Simulation summary

* cubic Zr$_{3}$MgC [Pm$\bar{3}$m]: WC density of states within about 0.2 eV of the Fermi level 0.555 states/eV per atom